Relaxed structures from a DFT study of W on Zn's site in MgZn3Se4 (P-43m)

They can include metastable forms and reference structures, such as a clean host or a free molecule. Learned potentials proposed many of the starting structures, and made any amorphous part.

A periodic cell (Mg6Se24WZn17, charge +4), relaxed in r2SCAN with forces of up to 0.29 eV/Å left:
48
Lattice="-5.7376 -5.7376 5.7376 -5.7376 5.7376 5.7376 -5.7376 0 -11.4751" pbc="T T T"
Se -7.132 1.567 -7.289
Zn -8.44 -2.664 -5.908
Mg -5.631 -0.039 -5.677
Zn -8.766 3.063 -5.575
Se -7.178 -1.474 -4.26
Se -10.014 1.458 -4.278
Se -12.921 4.225 -4.279
Se -10.091 -4.16 -4.18
Se -12.89 -1.547 -4.177
Zn -8.427 0.159 -3.02
W -11.476 -2.843 -2.865
Zn -2.872 -0.047 -2.867
Zn -11.472 2.859 -2.874
Zn -5.722 2.864 -2.81
Se -7.184 -4.242 -1.494
Se -10.065 -1.547 -1.547
Se -4.254 -1.468 -1.459
Se -12.934 1.466 -1.462
Se -10.03 4.224 -1.46
Se -7.209 1.475 -1.447
Mg -0.11 -0.035 -0.059
Mg -5.731 -0.012 -0.017
Zn -8.602 2.856 0.029
Mg -11.53 0.059 0.08
Zn -8.434 -3.058 0.187
Se -10.019 -4.26 1.515
Se -12.93 -1.47 1.501
Se -7.209 -1.442 1.461
Se -9.983 1.448 1.462
Se -4.293 1.495 1.494
Se -7.225 4.269 1.46
Zn -3.007 -0.162 2.648
Zn -5.755 -2.873 2.802
Zn -8.608 -0.012 2.868
Zn -11.377 2.86 2.871
Zn -5.838 2.86 2.866
Zn -14.202 -0.166 3.091
Se -7.195 -4.257 4.221
Se -4.286 -1.47 4.236
Se -10.008 -1.442 4.274
Se -7.23 1.446 4.276
Se -4.305 4.263 4.263
Zn -8.789 -3.065 5.543
Mg -5.689 0.053 5.66
Zn -8.61 2.856 5.705
Mg -11.487 -0.013 5.755
Se -10.005 1.477 7.18
Zn -8.797 0.169 8.767

A periodic cell (Mg6Se24WZn17, charge +2, atomic moments summing to 1.7 μB), relaxed in r2SCAN with forces of up to 0.18 eV/Å left:
48
Lattice="-5.7376 -5.7376 5.7376 -5.7376 5.7376 5.7376 -5.7376 0 -11.4751" pbc="T T T"
Se -7.214 1.485 -7.228
Zn -8.537 -2.781 -5.806
Mg -5.681 -0.019 -5.712
Zn -8.678 2.953 -5.669
Se -7.191 -1.464 -4.273
Se -10.011 1.465 -4.275
Se -12.938 4.247 -4.271
Se -10.006 -4.246 -4.245
Se -12.953 -1.481 -4.245
W -11.479 -2.857 -2.866
Zn -2.87 -0.015 -2.869
Zn -8.521 0.075 -2.943
Zn -11.476 2.867 -2.868
Zn -5.734 2.863 -2.838
Se -7.19 -4.262 -1.47
Se -10.003 -1.482 -1.49
Se -4.261 -1.469 -1.471
Se -12.943 1.467 -1.461
Se -7.213 1.469 -1.457
Se -10.013 4.248 -1.467
Mg -11.504 0.035 0.043
Mg -5.738 -0.015 -0.013
Mg -0.06 -0.017 -0.024
Zn -8.605 2.862 0.017
Zn -8.538 -2.957 0.081
Se -10.017 -4.262 1.49
Se -12.94 -1.468 1.481
Se -7.215 -1.462 1.464
Se -9.998 1.461 1.47
Se -4.287 1.475 1.469
Se -7.218 4.266 1.471
Zn -5.743 -2.874 2.837
Zn -2.937 -0.074 2.768
Zn -8.607 -0.005 2.869
Zn -11.441 2.867 2.872
Zn -5.772 2.867 2.865
Zn -14.278 -0.07 2.968
Se -7.198 -4.262 4.246
Se -10.002 -1.461 4.274
Se -4.277 -1.469 4.258
Se -7.215 1.462 4.268
Se -4.287 4.274 4.275
Zn -8.677 -2.958 5.654
Mg -5.713 0.034 5.695
Zn -8.609 2.864 5.717
Mg -11.479 -0.015 5.752
Se -10.002 1.472 7.192
Zn -8.694 0.076 8.679

A periodic cell (Mg6Se24WZn17), relaxed in r2SCAN with forces of up to 0.25 eV/Å left:
48
Lattice="-5.7376 -5.7376 5.7376 -5.7376 5.7376 5.7376 -5.7376 0 -11.4751" pbc="T T T"
Se -10.02 -1.458 -7.185
Se -7.252 1.48 -7.177
Zn -8.574 -2.844 -5.747
Mg -5.729 0.015 -5.733
Zn -8.661 2.898 -5.707
Se -9.981 -4.262 -4.271
Se -7.187 -1.456 -4.266
Se -10.022 1.472 -4.245
W -11.485 -2.854 -2.86
Zn -8.577 0.016 -2.87
Zn -2.874 -0.006 -2.859
Zn -11.491 2.883 -2.855
Se -7.194 -4.262 -1.459
Se -9.984 -1.452 -1.451
Se -4.276 -1.465 -1.459
Se -12.948 1.469 -1.465
Se -7.204 1.488 -1.466
Se -10.011 4.277 -1.465
Zn -8.58 -2.869 0.022
Mg -11.484 0.015 0.014
Mg -5.75 0.006 0.002
Mg -0.032 0.017 0.019
Zn -8.615 2.872 0.002
Se -9.995 -4.264 1.474
Se -12.944 -1.467 1.472
Se -7.209 -1.455 1.485
Se -1.488 -1.458 1.489
Se -10.002 1.471 1.474
Se -4.299 1.481 1.475
Se -7.218 4.272 1.473
Zn -11.47 -2.871 2.86
Zn -5.757 -2.856 2.893
Zn -14.321 -0.008 2.881
Zn -8.615 -0.002 2.879
Zn -2.907 0.003 2.877
Zn -11.469 2.867 2.871
Zn -5.757 2.878 2.882
Se -7.23 -4.257 4.279
Se -10.025 -1.457 4.268
Se -7.226 1.478 4.279
Se -4.304 4.292 4.286
Zn -8.649 -2.863 5.733
Mg -5.751 0.019 5.748
Mg -11.479 0.006 5.753
Zn -8.618 2.876 5.751
Se -7.254 -1.448 7.213
Se -10.031 1.496 7.218
Zn -8.654 0.032 8.623

A periodic cell (Mg6Se24WZn17, atomic moments summing to 1.6 μB), relaxed in r2SCAN with forces of up to 0.19 eV/Å left:
48
Lattice="-5.7376 -5.7376 5.7376 -5.7376 5.7376 5.7376 -5.7376 0 -11.4751" pbc="T T T"
Se -7.217 -1.436 -9.99
Se -7.303 1.505 -7.135
Zn -8.503 -2.808 -5.827
Mg -11.487 -0.03 -5.704
Mg -5.729 0.031 -5.737
Zn -8.696 2.89 -5.66
Se -9.855 -4.287 -4.391
Se -7.186 -1.444 -4.272
Se -12.965 -1.507 -4.226
Se -10.046 1.449 -4.232
W -11.439 -3.022 -2.92
Zn -8.604 -0.004 -2.853
Zn -2.869 -0.007 -2.868
Zn -11.475 2.887 -2.87
Zn -5.731 2.86 -2.871
Se -7.179 -4.257 -1.461
Se -10.018 -1.511 -1.493
Se -4.264 -1.472 -1.468
Se -12.912 1.459 -1.505
Se -7.208 1.478 -1.471
Se -10.004 4.298 -1.476
Zn -8.591 -2.867 0.005
Mg -11.484 -0.023 -0.021
Mg -5.746 -0.002 -0.01
Mg -0.021 0.01 -0.013
Zn -8.615 2.87 -0.007
Se -9.991 -4.264 1.472
Se -12.935 -1.479 1.471
Se -7.212 -1.46 1.47
Se -10.008 1.455 1.454
Se -4.295 1.476 1.46
Se -7.213 4.26 1.473
Zn -5.754 -2.869 2.872
Zn -14.282 -0.007 2.881
Zn -8.613 -0.002 2.874
Zn -2.915 0.017 2.877
Zn -11.462 2.869 2.854
Zn -5.749 2.861 2.884
Se -7.224 -4.259 4.27
Se -10.018 -1.461 4.272
Se -4.285 -1.462 4.268
Se -7.211 1.456 4.29
Se -4.292 4.274 4.28
Zn -8.632 -2.862 5.731
Zn -8.603 2.874 5.749
Mg -11.474 0.002 5.756
Se -10.015 1.487 7.215
Zn -8.63 0.001 8.605

A periodic cell (Mg6Se24WZn17, charge -2, atomic moments summing to 3.2 μB), relaxed in r2SCAN with forces of up to 0.19 eV/Å left:
48
Lattice="-5.7376 -5.7376 5.7376 -5.7376 5.7376 5.7376 -5.7376 0 -11.4751" pbc="T T T"
Se -7.52 1.459 -7.1
Mg -5.618 0.193 -6.015
Zn -8.396 -2.696 -5.921
Mg -11.486 -0.089 -5.689
Mg -11.49 -5.574 -5.563
Zn -8.657 3.005 -5.619
Se -9.635 -4.231 -4.603
Se -7.054 -1.336 -4.376
Se -10.014 1.424 -4.288
Se -12.947 4.256 -4.251
Se -12.92 -1.571 -4.209
W -11.356 -3.428 -2.859
Zn -8.571 -0.04 -2.909
Zn -2.868 -0.016 -2.885
Zn -11.428 2.821 -2.887
Zn -14.345 -0.077 -2.849
Zn -9.42 -4.992 -2.167
Se -9.972 -1.489 -1.523
Se -4.249 -1.504 -1.484
Se -12.876 1.419 -1.544
Se -7.157 1.419 -1.497
Se -7.157 -4.205 -1.446
Se -9.964 4.102 -1.434
Zn -8.581 -2.804 0.001
Mg -11.497 -0.116 -0.013
Mg -5.72 -0.03 -0.022
Zn -8.588 2.748 0.002
Se -4.302 1.495 1.422
Se -9.957 -4.259 1.467
Se -12.97 -1.427 1.536
Se -7.168 -1.45 1.509
Se -10.012 1.394 1.473
Se -7.211 4.218 1.473
Zn -11.512 -2.87 2.765
Zn -2.923 0.014 2.811
Zn -11.492 2.88 2.783
Zn -5.731 -2.93 2.868
Zn -8.61 -0.018 2.9
Zn -5.721 2.861 2.915
Se -4.299 -1.466 4.201
Se -7.225 -4.284 4.268
Se -10.03 -1.484 4.255
Se -7.194 1.431 4.306
Se -4.372 4.329 4.326
Zn -8.593 -2.832 5.728
Mg -11.511 -0.024 5.717
Zn -8.59 2.849 5.756
Se -10.004 1.417 7.195

A periodic cell (Mg6Se24WZn17, charge -4), relaxed in r2SCAN:
48
Lattice="-5.7376 -5.7376 5.7376 -5.7376 5.7376 5.7376 -5.7376 0 -11.4751" pbc="T T T"
Zn -8.61 0.084 -8.542
Se -7.145 1.6 -7.286
Se -10.024 -1.365 -7.144
Zn -8.582 2.978 -5.867
Mg -11.386 -5.671 -5.715
Mg -5.837 0.062 -5.742
Zn -8.649 -2.737 -5.587
Mg -11.496 -0.045 -5.463
Se -10.043 1.762 -4.351
Se -10.084 -4.132 -4.173
Se -4.308 1.378 -4.164
Se -7.239 -1.34 -4.15
Zn -9.706 -0.583 -3.485
Zn -5.769 -2.865 -2.92
W -11.485 -2.219 -2.852
Zn -2.878 -0.105 -2.853
Zn -5.874 2.875 -2.874
Zn -11.485 3.022 -2.857
Zn -13.272 -0.585 -2.231
Se -7.299 1.466 -1.531
Se -4.311 -1.496 -1.434
Se -12.931 1.777 -1.362
Se -9.989 4.392 -1.43
Se -9.774 -1.655 -1.097
Mg -11.486 -0.054 -0.272
Mg -5.884 0.009 -0.059
Zn -8.588 2.849 -0.051
Zn -8.447 -3.074 0.225
Se -12.947 -1.374 1.424
Se -1.496 -1.345 1.447
Se -10.038 1.463 1.415
Se -4.385 1.402 1.456
Se -7.19 4.244 1.45
Se -7.149 -1.463 1.593
Zn -14.355 0.082 2.814
Zn -5.614 -2.863 2.893
Zn -8.62 0.054 2.879
Zn -5.725 2.883 2.931
Se -7.181 -4.354 4.187
Se -10.084 -1.461 4.17
Se -12.846 1.402 4.3
Se -7.198 1.477 4.336
Zn -8.78 -3.072 5.535
Mg -11.348 0.014 5.819
Zn -8.649 2.861 5.808
Se -7.458 -1.65 6.862
Se -9.925 1.466 7.289
Se -9.988 -1.347 9.915

A periodic cell (Mg6Se24WZn17, charge -4, atomic moments summing to 3.1 μB), relaxed in r2SCAN with forces of up to 0.14 eV/Å left:
48
Lattice="-5.7376 -5.7376 5.7376 -5.7376 5.7376 5.7376 -5.7376 0 -11.4751" pbc="T T T"
Zn -8.593 0.056 -8.556
Se -7.177 1.591 -7.267
Mg -5.819 0.068 -5.767
Zn -8.591 2.998 -5.808
Mg -11.402 -5.665 -5.689
Zn -8.619 -2.764 -5.674
Mg -11.465 -0.064 -5.517
Se -10.036 1.719 -4.333
Se -10.047 -4.128 -4.196
Se -7.2 -1.376 -4.207
Se -4.28 1.394 -4.192
Zn -9.533 -0.663 -3.595
Zn -5.759 -2.868 -2.882
W -11.484 -2.164 -2.88
Zn -2.861 -0.088 -2.861
Zn -11.478 3.026 -2.863
Zn -5.831 2.826 -2.829
Zn -13.438 -0.706 -2.044
Se -7.291 1.448 -1.508
Se -4.295 -1.483 -1.442
Se -12.918 1.72 -1.413
Se -9.983 4.375 -1.426
Se -9.71 -1.465 -1.117
Mg -11.54 -0.064 -0.169
Mg -5.847 0.028 -0.05
Zn -8.593 2.835 -0.045
Zn -8.481 -3.008 0.195
Se -1.504 -1.378 1.428
Se -4.336 1.428 1.438
Se -10.052 1.468 1.441
Se -7.202 4.243 1.437
Se -12.927 -1.43 1.502
Se -7.163 -1.452 1.565
Zn -14.359 0.061 2.811
Zn -5.643 -2.872 2.863
Zn -8.632 0.05 2.877
Zn -5.748 2.855 2.895
Se -7.193 -4.325 4.212
Se -10.075 -1.46 4.203
Se -4.291 -1.395 4.289
Se -12.885 1.436 4.313
Se -7.199 1.447 4.304
Zn -8.738 -3.006 5.559
Mg -11.378 0.033 5.813
Zn -8.642 2.831 5.777
Se -7.563 -1.449 6.904
Se -9.945 1.475 7.271
Se -10.069 -1.391 9.962

A periodic cell (Mg6Se24WZn17, charge -3, atomic moments summing to 2.6 μB), relaxed in r2SCAN with forces of up to 0.18 eV/Å left:
48
Lattice="-5.7376 -5.7376 5.7376 -5.7376 5.7376 5.7376 -5.7376 0 -11.4751" pbc="T T T"
Zn -8.61 0.063 -8.595
Se -10.002 -1.395 -7.188
Se -7.21 1.565 -7.248
Zn -8.634 2.948 -5.782
Mg -11.422 -5.664 -5.716
Zn -8.599 -2.78 -5.674
Mg -5.809 0.074 -5.745
Mg -11.466 -0.049 -5.563
Se -10.05 1.67 -4.296
Se -10.021 -4.174 -4.214
Se -7.213 -1.378 -4.207
Se -4.302 1.422 -4.179
Zn -9.562 -0.708 -3.562
Zn -5.763 -2.852 -2.87
W -11.487 -2.267 -2.862
Zn -2.879 -0.077 -2.858
Zn -11.489 2.999 -2.855
Zn -5.859 2.881 -2.837
Zn -13.409 -0.706 -2.151
Se -7.296 1.477 -1.523
Se -4.298 -1.468 -1.432
Se -12.921 1.673 -1.415
Se -10.003 4.363 -1.422
Se -9.727 -1.496 -1.11
Mg -11.503 -0.049 -0.153
Mg -5.864 0.039 -0.061
Zn -8.588 2.844 -0.03
Zn -8.479 -3.001 0.213
Se -1.488 -1.377 1.438
Se -4.347 1.44 1.434
Se -12.97 -1.396 1.466
Se -10.05 1.484 1.455
Se -7.196 4.269 1.451
Se -7.153 -1.441 1.571
Zn -5.626 -2.866 2.85
Zn -14.353 0.066 2.872
Zn -8.61 0.07 2.878
Zn -5.735 2.88 2.889
Se -7.193 -4.311 4.198
Se -10.074 -1.434 4.184
Se -12.883 1.442 4.322
Se -7.183 1.487 4.31
Zn -8.751 -2.996 5.546
Mg -11.367 0.039 5.817
Zn -8.651 2.845 5.791
Se -7.511 -1.487 6.869
Se -9.928 1.465 7.281
Se -10.02 -1.386 9.966

A periodic cell (Mg6Se24WZn17, charge -1, atomic moments summing to 3.8 μB), relaxed in r2SCAN with forces of up to 0.19 eV/Å left:
48
Lattice="-5.7376 -5.7376 5.7376 -5.7376 5.7376 5.7376 -5.7376 0 -11.4751" pbc="T T T"
Se -7.237 -1.455 -9.97
Se -7.355 1.443 -7.156
Se -10.044 -1.493 -7.147
Mg -5.731 0.076 -5.803
Zn -8.537 -2.847 -5.737
Mg -11.508 -0.044 -5.658
Zn -8.692 2.875 -5.725
Mg -11.509 -5.65 -5.639
Se -9.828 -4.326 -4.317
Se -7.148 -1.423 -4.283
Se -10.034 1.458 -4.235
W -11.483 -2.895 -2.935
Zn -8.565 0.019 -2.869
Zn -2.873 -0.003 -2.86
Zn -11.483 2.866 -2.862
Se -7.18 -4.266 -1.46
Se -4.273 -1.468 -1.46
Se -12.929 1.463 -1.48
Se -7.178 1.507 -1.464
Se -9.998 4.279 -1.479
Se -9.888 -1.43 -1.44
Mg -11.456 -0.039 -0.05
Zn -8.559 -2.843 0.017
Mg -5.753 0.006 0.006
Zn -8.62 2.871 -0.003
Se -12.919 -1.507 1.428
Se -9.976 -4.263 1.459
Se -7.203 -1.431 1.517
Se -10.018 1.469 1.457
Se -4.311 1.472 1.485
Se -7.217 4.268 1.477
Zn -11.461 -2.868 2.838
Zn -5.78 -2.843 2.924
Zn -14.269 -0.044 2.862
Zn -8.619 0.042 2.89
Zn -2.943 -0.022 2.911
Zn -11.475 2.871 2.857
Zn -5.748 2.883 2.901
Se -10.044 -1.441 4.24
Se -7.254 -4.255 4.298
Se -7.205 1.477 4.305
Se -4.347 4.32 4.316
Zn -8.681 -2.845 5.739
Mg -11.476 0.008 5.757
Zn -8.613 2.872 5.764
Se -7.385 -1.398 7.182
Se -10.066 1.522 7.231
Zn -8.683 0.039 8.638

A periodic cell (Mg6Se24WZn17, charge +1, atomic moments summing to 0.9 μB), relaxed in r2SCAN with forces of up to 0.22 eV/Å left:
48
Lattice="-5.7376 -5.7376 5.7376 -5.7376 5.7376 5.7376 -5.7376 0 -11.4751" pbc="T T T"
Se -7.223 1.469 -7.215
Zn -8.561 -2.833 -5.785
Mg -5.696 -0.015 -5.729
Zn -8.645 2.9 -5.7
Se -9.983 -4.269 -4.27
Se -7.193 -1.468 -4.282
Se -10.013 1.458 -4.274
W -11.471 -2.866 -2.874
Zn -8.556 0.037 -2.91
Zn -2.867 -0.011 -2.873
Zn -11.473 2.865 -2.874
Zn -5.731 2.858 -2.86
Se -7.184 -4.273 -1.473
Se -9.978 -1.478 -1.481
Se -4.263 -1.476 -1.479
Se -12.935 1.459 -1.472
Se -7.205 1.467 -1.467
Se -10.003 4.256 -1.479
Zn -8.552 -2.918 0.037
Mg -11.488 0.011 0.018
Mg -5.737 -0.016 -0.014
Mg -0.038 -0.015 -0.016
Zn -8.604 2.863 0.003
Se -10.003 -4.267 1.472
Se -12.935 -1.477 1.468
Se -7.206 -1.467 1.467
Se -9.998 1.458 1.461
Se -4.289 1.462 1.47
Se -7.211 4.259 1.471
Zn -2.907 -0.037 2.825
Zn -5.743 -2.88 2.852
Zn -14.297 -0.039 2.905
Zn -8.606 -0.006 2.865
Zn -11.457 2.862 2.861
Zn -5.753 2.864 2.871
Se -7.208 -4.266 4.26
Se -10.006 -1.467 4.264
Se -4.274 -1.477 4.26
Se -7.211 1.459 4.269
Se -4.276 4.269 4.276
Zn -8.662 -2.92 5.693
Mg -11.475 -0.016 5.748
Mg -5.721 0.01 5.711
Zn -8.607 2.864 5.725
Se -7.234 -1.48 7.21
Se -10.005 1.47 7.196
Se -7.206 4.256 7.207
Zn -8.654 0.036 8.636

A periodic cell (Mg6Se24WZn17, charge +1, atomic moments summing to 2.5 μB), relaxed in r2SCAN with forces of up to 0.24 eV/Å left:
48
Lattice="-5.7376 -5.7376 5.7376 -5.7376 5.7376 5.7376 -5.7376 0 -11.4751" pbc="T T T"
Se -7.215 -1.465 -9.991
Se -10.024 -1.484 -7.179
Se -7.341 1.497 -7.205
Zn -8.497 -2.802 -5.793
Mg -5.707 0.045 -5.781
Mg -11.507 -5.694 -5.694
Mg -11.496 -0.026 -5.712
Zn -8.718 2.935 -5.683
Se -9.871 -4.245 -4.269
Se -7.145 -1.436 -4.296
Se -10.028 1.446 -4.257
W -11.478 -2.892 -2.874
Zn -8.521 0.04 -2.926
Zn -2.869 -0.007 -2.869
Zn -11.475 2.869 -2.869
Zn -5.727 2.86 -2.877
Se -7.153 -4.269 -1.472
Se -9.901 -1.497 -1.504
Se -4.257 -1.473 -1.472
Se -12.924 1.45 -1.48
Se -7.199 1.484 -1.474
Se -9.999 4.273 -1.485
Zn -8.513 -2.922 0.046
Mg -11.459 -0.027 -0.024
Mg -5.749 -0.015 -0.023
Zn -8.611 2.863 0.002
Se -12.929 -1.486 1.444
Se -9.999 1.444 1.449
Se -9.992 -4.261 1.459
Se -7.195 -1.462 1.481
Se -4.323 1.468 1.473
Se -7.221 4.263 1.472
Zn -2.966 -0.052 2.817
Zn -11.437 2.869 2.85
Zn -5.751 -2.875 2.878
Zn -14.246 -0.053 2.921
Zn -8.608 -0.009 2.869
Zn -5.779 2.869 2.887
Se -7.221 -4.26 4.28
Se -10.022 -1.463 4.258
Se -7.215 1.445 4.288
Se -4.334 4.302 4.295
Zn -8.7 -2.921 5.692
Zn -8.602 2.865 5.732
Mg -11.467 -0.016 5.761
Se -7.325 -1.487 7.246
Se -10.02 1.49 7.207
Zn -8.702 0.054 8.664

A periodic cell (Mg6Se24WZn17, charge +3, atomic moments summing to 0.9 μB), relaxed in r2SCAN:
48
Lattice="-5.7376 -5.7376 5.7376 -5.7376 5.7376 5.7376 -5.7376 0 -11.4751" pbc="T T T"
Se -7.208 1.534 -7.295
Zn -8.501 -2.739 -5.852
Mg -5.662 -0.011 -5.705
Zn -8.712 3.002 -5.628
Se -7.182 -1.469 -4.273
Se -10.021 1.464 -4.282
Se -10.005 -4.197 -4.18
Se -12.949 -1.53 -4.19
Zn -8.493 0.105 -2.98
W -11.477 -2.851 -2.867
Zn -2.87 -0.046 -2.868
Zn -11.472 2.875 -2.872
Zn -5.731 2.861 -2.825
Se -7.181 -4.246 -1.485
Se -9.999 -1.528 -1.549
Se -4.259 -1.482 -1.463
Se -12.926 1.468 -1.462
Se -7.212 1.468 -1.457
Se -10.022 4.24 -1.453
Mg -5.726 -0.009 -0.023
Mg -0.07 -0.008 -0.036
Zn -8.602 2.853 0.02
Zn -8.488 -3.012 0.134
Mg -11.511 0.031 0.05
Se -10.017 -4.27 1.51
Se -12.931 -1.465 1.494
Se -7.197 -1.454 1.454
Se -9.981 1.437 1.46
Se -4.285 1.49 1.479
Se -7.215 4.259 1.463
Zn -2.949 -0.104 2.713
Zn -5.738 -2.88 2.817
Zn -8.606 -0.032 2.865
Zn -11.406 2.855 2.855
Zn -5.799 2.855 2.872
Zn -14.259 -0.095 3.016
Se -7.192 -4.268 4.223
Se -4.279 -1.467 4.24
Se -10.014 -1.452 4.279
Se -7.223 1.434 4.266
Se -4.295 4.271 4.268
Zn -8.717 -3.006 5.598
Mg -5.701 0.027 5.683
Zn -8.601 2.846 5.709
Mg -11.486 -0.008 5.758
Se -9.995 1.467 7.187
Se -7.185 4.237 7.182
Zn -8.713 0.102 8.71

A periodic cell (Mg6Se24WZn17, charge -1, atomic moments summing to 3.8 μB), relaxed in r2SCAN with forces of up to 0.16 eV/Å left:
48
Lattice="-5.7376 -5.7376 5.7376 -5.7376 5.7376 5.7376 -5.7376 0 -11.4751" pbc="T T T"
Se -7.411 1.429 -7.132
Zn -8.476 -2.836 -5.799
Mg -5.735 0.069 -5.839
Mg -11.537 -0.079 -5.663
Zn -8.736 2.874 -5.709
Mg -11.567 -5.571 -5.538
Se -9.673 -4.38 -4.38
Se -7.143 -1.424 -4.297
Se -10.052 1.416 -4.24
W -11.518 -3.205 -3.103
Zn -8.625 -0.061 -2.859
Zn -2.894 -0.038 -2.861
Zn -5.73 2.802 -2.896
Zn -11.481 2.853 -2.887
Se -7.171 -4.283 -1.453
Se -10.019 -1.557 -1.53
Se -4.29 -1.495 -1.453
Se -12.901 1.428 -1.511
Se -7.22 1.447 -1.476
Se -9.997 4.26 -1.493
Mg -11.448 -0.077 -0.056
Zn -8.62 -2.872 -0.029
Mg -5.769 -0.016 0.01
Zn -8.629 2.85 -0.013
Se -9.988 -4.304 1.448
Se -12.903 -1.558 1.427
Se -10.026 1.439 1.449
Se -7.234 -1.48 1.482
Se -1.526 -1.484 1.507
Se -4.338 1.457 1.496
Se -7.233 4.237 1.48
Zn -11.485 2.857 2.844
Zn -5.808 -2.892 2.907
Zn -14.218 -0.092 2.881
Zn -8.625 -0.005 2.875
Zn -2.961 -0.042 2.902
Zn -5.759 2.875 2.93
Se -10.057 -1.48 4.242
Se -7.288 -4.277 4.292
Se -4.33 -1.526 4.314
Se -7.227 1.438 4.301
Se -4.408 4.333 4.368
Zn -8.685 -2.868 5.758
Mg -11.484 -0.026 5.764
Zn -8.623 2.843 5.763
Se -7.378 -1.441 7.225
Se -10.069 1.483 7.232
Zn -8.714 -0.002 8.668

A periodic cell (Mg6Se24WZn17, charge -1, atomic moments summing to 3.8 μB), relaxed in r2SCAN with forces of up to 0.14 eV/Å left:
48
Lattice="-5.7376 -5.7376 5.7376 -5.7376 5.7376 5.7376 -5.7376 0 -11.4751" pbc="T T T"
Se -7.217 1.464 -7.257
Se -9.98 -1.505 -7.183
Mg -5.726 0.017 -5.824
Zn -8.608 2.815 -5.793
Mg -11.445 -5.723 -5.702
Zn -8.567 -2.915 -5.731
Mg -11.46 -0.096 -5.669
Se -9.972 -4.256 -4.262
Se -7.138 -1.48 -4.317
Se -9.995 1.446 -4.276
W -11.455 -2.479 -2.852
Zn -8.524 -0.002 -2.93
Zn -2.846 -0.05 -2.896
Zn -11.467 2.849 -2.893
Se -4.248 -1.515 -1.502
Se -12.938 1.448 -1.52
Se -7.139 1.484 -1.512
Se -9.981 4.25 -1.51
Se -9.686 -1.429 -1.35
Mg -11.478 -0.13 -0.166
Mg -5.736 -0.044 -0.043
Zn -8.601 2.827 -0.046
Zn -8.458 -2.959 0.057
Se -9.973 -4.315 1.439
Se -12.938 -1.508 1.396
Se -10.02 1.411 1.384
Se -4.291 1.422 1.44
Se -7.198 4.222 1.436
Se -7.147 -1.479 1.509
Zn -11.456 -2.87 2.783
Zn -14.317 -0.03 2.801
Zn -8.595 0.015 2.829
Zn -11.439 2.82 2.812
Zn -5.712 -2.877 2.905
Zn -2.874 -0.019 2.875
Zn -5.726 2.842 2.857
Se -7.198 -4.316 4.248
Se -10.022 -1.473 4.176
Se -12.885 1.408 4.229
Se -7.168 1.429 4.267
Se -4.292 4.26 4.265
Zn -8.698 -2.942 5.627
Mg -11.445 -0.047 5.719
Zn -8.58 2.828 5.718
Se -7.441 -1.445 7.043
Se -10.035 1.479 7.188
Se -7.208 4.254 7.191
Zn -8.641 -0.014 8.59

A periodic cell (Mg6Se24WZn17, charge -2, atomic moments summing to 3.2 μB), relaxed in r2SCAN with forces of up to 0.17 eV/Å left:
48
Lattice="-5.7376 -5.7376 5.7376 -5.7376 5.7376 5.7376 -5.7376 0 -11.4751" pbc="T T T"
Se -7.318 1.471 -7.24
Mg -5.78 0.045 -5.846
Zn -8.676 2.882 -5.787
Zn -8.592 -2.818 -5.706
Mg -11.624 -5.494 -5.56
Mg -11.558 -0.09 -5.626
Se -9.723 -4.41 -4.29
Se -7.176 -1.417 -4.286
Se -10.03 1.462 -4.284
W -11.623 -2.95 -3.394
Zn -2.895 -0.055 -3.011
Zn -8.641 -0.022 -2.874
Zn -11.501 2.861 -2.916
Se -10.059 -1.538 -1.59
Se -4.269 -1.483 -1.523
Se -7.194 1.461 -1.531
Se -10.001 4.256 -1.499
Se -12.938 1.533 -1.438
Zn -8.626 -2.853 -0.085
Mg -11.468 -0.05 -0.088
Zn -8.599 2.826 -0.05
Mg -5.729 0.005 -0.043
Se -10.024 -4.283 1.367
Se -12.895 -1.541 1.402
Se -7.268 -1.417 1.402
Se -10.032 1.455 1.408
Se -7.194 4.216 1.396
Se -1.544 -1.483 1.496
Se -4.345 1.426 1.517
Zn -5.885 -2.857 2.831
Zn -11.395 -2.835 2.848
Zn -11.485 2.854 2.826
Zn -14.188 -0.11 2.895
Zn -3.002 -0.067 2.945
Zn -8.7 -0.021 2.889
Zn -5.748 2.891 2.918
Se -7.296 -4.347 4.101
Se -9.958 -1.539 4.259
Se -4.387 -1.544 4.321
Se -12.882 1.448 4.28
Se -7.216 1.439 4.264
Se -4.43 4.358 4.394
Mg -11.386 -0.071 5.689
Zn -8.604 2.844 5.719
Zn -7.809 -3.611 6.493
Se -10.11 1.555 7.187
Se -7.561 -1.157 7.254
Zn -8.816 0.174 8.776

A periodic cell (Mg6Se24WZn17, charge -1, atomic moments summing to 3.8 μB), relaxed in r2SCAN with forces of up to 0.19 eV/Å left:
48
Lattice="-5.7376 -5.7376 5.7376 -5.7376 5.7376 5.7376 -5.7376 0 -11.4751" pbc="T T T"
Se -10.037 -1.511 -7.159
Se -7.375 1.422 -7.151
Zn -8.518 -2.86 -5.752
Mg -5.721 0.073 -5.819
Mg -11.503 -0.054 -5.673
Zn -8.695 2.871 -5.725
Mg -11.497 -5.662 -5.649
Se -9.822 -4.325 -4.33
Se -7.139 -1.429 -4.294
Se -10.034 1.447 -4.241
W -11.477 -2.939 -2.897
Zn -8.551 0.019 -2.88
Zn -2.869 -0.004 -2.87
Zn -11.476 2.863 -2.87
Se -7.176 -4.274 -1.47
Se -4.265 -1.474 -1.47
Se -9.877 -1.432 -1.454
Se -12.917 1.449 -1.496
Se -7.167 1.501 -1.474
Se -9.987 4.271 -1.486
Mg -11.45 -0.051 -0.06
Zn -8.557 -2.85 0.002
Mg -5.746 -0.004 -0.004
Zn -8.612 2.861 -0.012
Se -9.973 -4.267 1.448
Se -12.914 -1.514 1.422
Se -10.014 1.459 1.447
Se -1.492 -1.468 1.489
Se -7.191 -1.447 1.505
Se -4.299 1.461 1.472
Se -7.212 4.261 1.471
Zn -11.453 -2.871 2.831
Zn -11.47 2.865 2.849
Zn -5.766 -2.866 2.908
Zn -14.269 -0.045 2.851
Zn -8.61 0.024 2.872
Zn -2.939 -0.041 2.893
Zn -5.742 2.864 2.888
Se -10.031 -1.45 4.235
Se -7.241 -4.266 4.29
Se -7.199 1.46 4.291
Se -4.342 4.308 4.3
Zn -8.661 -2.851 5.734
Mg -11.47 -0.003 5.746
Zn -8.603 2.86 5.747
Se -7.355 -1.421 7.187
Se -10.051 1.506 7.213
Zn -8.672 0.025 8.623
